Simulation summary

compound  case  method  ΔE_f(q = +1) with the Fermi energy at the VBM [eV]  ΔE_f(q = 0) with the Fermi energy at the VBM [eV]  ΔE_f(q = -1) with the Fermi energy at the VBM [eV]
orthorhombic ruthenium ditelluride  I_Te defect, growth conditions most conducive to defect formation  r2SCAN with HSE06 band edges  1.23  1.91  2.88